DFT results

Calculations on the dissociation of adsorbed SiH₃Cl into adsorbed SiH₂Cl and H on the I-covered, Si-terminated TaSi₂(10-12) surface (6.5 I nm⁻²) (1.53 nm² cell) with rev-vdW-DF2 (remark: this method missed its lab check on clean surfaces' barriers; the surface itself rearranges; an adsorbed state may be short-lived; the barrier may be far too high, as the path may not begin at the reactant's lowest pose; the layer rearranges into a higher form than its reference, and a lower one may exist; the search may have missed a lower arrangement of the layer; getting through the layer probably has a higher barrier) yield a transition-state energy relative to the adsorbed reactant of 0.97 eV and a reverse activation barrier from the separately adsorbed products of 0.16 eV. With r2SCAN+rVV10//rev-vdW-DF2, we obtain for *MoOBr → *MoBr + *O on Mo₅Si₃(110) (Si-terminated) (remark: the same calculation in rev-vdW-DF2 missed its lab check; the saddle has no imaginary mode on a rigid slab) a transition-state energy relative to the adsorbed reactant of 0.39 eV.